Simulation summary

r2SCAN+rVV10 gives a free-standing (001) film of 4 cation layers cut from monoclinic (P21/c) Hf0.5Zr0.5O2 (Hf and Zr in alternate planes, with 2 H2O taken up on each face per 27 Å² cell) (remark: the same calculation in HSE06 missed its lab check; sensitive to the arrangement of H; the k-mesh can miss a band edge) an ionisation energy (from the bulk band edge, face with the higher vacuum level) of 6.42 eV and an ionisation energy (from the bulk band edge, face with the lower vacuum level) of 6.24 eV.
one-shot HSE06 on r2SCAN+rVV10 orbitals and geometries gives a free-standing (001) slab of antipolar orthorhombic (Pbca) ZrO2 with 6 cation layers (indexed with a = 10.1 Å, b = 5.3 Å, c = 5.1 Å, coverage of 5 H2O per 53 Å² on each surface) (remark: this method missed its lab check; some molecules are loosely bound and turn easily; sensitive to the arrangement of H; the k-mesh can miss a band edge) an ionisation energy (from the bulk band edge, face with the higher vacuum level) of 7.35 eV and an ionisation energy (from the bulk band edge, face with the lower vacuum level) of 6.31 eV.
r2SCAN+rVV10 predicts that a free-standing (111) film of 5 cation layers cut from monoclinic (P21/c) HfO2 (2×1 cell, bare) (remark: not checked against measurements; the k-mesh can miss a band edge) has an ionisation energy (mean of both faces) of 7.18 eV, an electron affinity (mean of both faces) of 2.63 eV and a calculated band gap (counting any surface states) of 4.5 eV.